aluminum selenide [P3m1], neutral vacant Se site (Va_Se) (site 2 of 3), 45-site supercell, μ_Se at the Se-rich limit by MACE-MPA-0 (machine-learned potential) (remark: doubtful: it includes the strain energy of another functional's geometry) → ΔEf 3.02 eV
TiV2MoO10 [P4], neutral Cu interstitial defect (Cu_i), supercell size: 28 atoms, reference: pure elements by HSE06 (remark: doubtful: it includes the strain energy of another functional's geometry) → ΔEf 0.90 eV
Ag4Al3 [R3], neutral vacant Ag site (Va_Ag) (site 1 of 2), 28-site supercell, μ_Ag at the Ag-rich limit by PET-OMat-S (machine-learned potential) → ΔEf 0.57 eV
ordered Ti5Ge1.5Si1.5 [P-62m], neutral vacant Ge site (Va_Ge), supercell size: 32 atoms, reference: pure elements by SCAN+rVV10 (remark: doubtful: it includes the strain energy of another functional's geometry) → ΔEf 4.29 eV
RbInP [C2/m], neutral vacant In site (Va_In), supercell size: 36 atoms, reference: pure elements by r²SCAN → ΔEf 2.82 eV
TiVO3 [R32], neutral Ti-on-vanadium antisite defect (Ti_V), supercell size: 40 atoms, reference: pure elements by PBEsol (remark: not the ground state) → ΔEf -1.77 eV
In5GaN5Sb [P3m1], neutral vacant N site (Va_N) (site 4 of 5), supercell size: 36 atoms, reference: pure elements by mBEEF (remark: doubtful: it includes the strain energy of another functional's geometry) → ΔEf 1.73 eV
CaYAgIn [F-43m], neutral vacant Ag site (Va_Ag), supercell size: 32 atoms, reference: pure elements by optB86b-vdW (remark: doubtful: it includes the strain energy of another functional's geometry) → ΔEf 1.23 eV